DFT results

At the BEEF-vdW level, neutral hydrogen in an interstitial position (H$_\text{i}$) in SrNiSi$_2$ (No. 160) (32-atom cell, from the pure elements) (remark: doubtful: it includes the strain energy of another functional's geometry) shows an energy of formation of -0.12 eV.
According to r²SCAN, a neutral iridium vacancy (V$_\text{Ir}$) (8-fold site) in La$_3$Ir$_3$Ga$_2$ (No. 11) (32-atom cell, from the pure elements) has an energy of formation of 1.37 eV.
At the SevenNet-0 (machine-learned potential) level, a neutral sodium vacancy (V$_\text{Na}$) in sodium hydrogen fluoride (NaHF$_2$) (No. 58) (32-atom cell, from the pure elements) shows an energy of formation of 4.55 eV.
At the HSE06 level, a neutral titanium vacancy (V$_\text{Ti}$) in Ti$_2$WGe$_2$ (No. 127) (30-atom cell, from the pure elements) (remark: doubtful: it includes the strain energy of another functional's geometry) shows an energy of formation of 3.11 eV.
At the LDA level, a neutral tantalum vacancy (V$_\text{Ta}$) (site 2 of 5) in Ta$_{14}$WMo (No. 123) (32-atom cell, from the pure elements) (remark: doubtful: it includes the strain energy of another functional's geometry) shows an energy of formation of 3.73 eV.
According to r²SCAN, a neutral Co-on-Ir antisite (site 1 of 3) in Mo2Ir3Co3 (Pm) (32-atom cell, from the pure elements) has an energy of formation of 0.83 eV.
At the MS-PBEl level, a neutral Hg interstitial in MgHg3Se2Te2 (Cmm2) (32-atom cell, from the pure elements) (remark: doubtful) shows an energy of formation of 1.24 eV.
At the vdW-DF3-opt2 level, neutral hydrogen in an interstitial position (H$_\text{i}$) in Zr$_4$C$_3$P (No. 194) (48-atom cell, from the pure elements) (remark: doubtful: it includes the strain energy of another functional's geometry) shows an energy of formation of 0.67 eV.